DFT results

| crystal | symmetry | functional | average bond length from Ga to its 4 closest atoms [Å] |
|---|---|---|---|
| KGaS2 (potassium thiogallate) | C2, no. 5 | DFT-r2SCAN | 2.286 |